DFT results

r2SCAN with a full core hole gives an O atom (neighbours Ga at 1.86 Å (which has 4 O), Ga at 1.88 Å (4 O), In at 2.16 Å (5 O)) in InGaZnO4 (amorphous, low density, 4.75 g/cm³) (undefected host, quenched structure no. 2, broadening width 1 eV, energies corrected to reproduce the experimental peak in ZnO) (remark: such values missed their lab check; a learned potential made the glass) an O K-edge onset energy (σ = 0.25 Mb) of 532.65 eV, a centre of gravity of the oxygen K-edge X-ray absorption spectrum over 528–548 eV of 538.45 eV, an energy of the 1st of 2 peaks in the oxygen K-edge X-ray absorption spectrum of 535.0 eV and an O K-edge absorption peak energy (2nd of 2 peaks) of 538.8 eV.

LAK with a full core hole on r2SCAN geometries gives an O atom (neighbours In at 2.06 Å (which has 6 O), In at 2.06 Å (6 O), In at 2.10 Å (6 O)) in amorphous In2O3 (defect-free, quenched sample 3, 1 eV broadening, energy scale calibrated to ZnO's measured peak) (remark: such values missed their lab check; a learned potential made the glass) an O K-edge onset energy (σ = 0.25 Mb) of 531.28 eV, a centre of gravity of the oxygen K-edge X-ray absorption spectrum over 528–548 eV of 538.45 eV, an energy of the 1st of 2 peaks in the oxygen K-edge X-ray absorption spectrum of 533.1 eV and an O K-edge absorption peak energy (2nd of 2 peaks) of 540.2 eV.

r2SCAN with a full core hole predicts that an O atom (neighbours Ga at 1.87 Å (which has 4 O), Ga at 1.91 Å (4 O), Ga at 1.91 Å (4 O)) in amorphous indium gallium zinc oxide with an atomic ratio of In:Ga:Zn = 1:3:6 (undefected host, quenched structure no. 3, broadening width 1 eV, energies corrected to reproduce the experimental peak in ZnO) (remark: such values missed their lab check; a learned potential made the glass) has an O K-edge onset energy (σ = 0.25 Mb) of 533.21 eV, a centre of gravity of the oxygen K-edge X-ray absorption spectrum over 528–548 eV of 538.75 eV, an energy of the 1st of 3 peaks in the oxygen K-edge X-ray absorption spectrum of 534.7 eV, an O K-edge absorption peak energy (2nd of 3 peaks) of 537.8 eV and an O K-edge absorption peak energy (3rd of 3 peaks) of 546.9 eV.

r2SCAN with a full core hole gives an O atom (neighbours Ga at 1.84 Å (which has 4 O), Ga at 1.86 Å (4 O), Ga at 1.94 Å (5 O)) in amorphous indium gallium zinc oxide with an atomic ratio of In:Ga:Zn = 4:2:3 (undefected host, quenched structure no. 4, broadening width 1 eV, energies corrected to reproduce the experimental peak in ZnO) (remark: such values missed their lab check; a learned potential made the glass) an O K-edge onset energy (σ = 0.25 Mb) of 532.85 eV, a centre of gravity of the oxygen K-edge X-ray absorption spectrum over 528–548 eV of 538.95 eV, an energy of the 1st of 2 peaks in the oxygen K-edge X-ray absorption spectrum of 535.8 eV and an O K-edge absorption peak energy (2nd of 2 peaks) of 540.4 eV.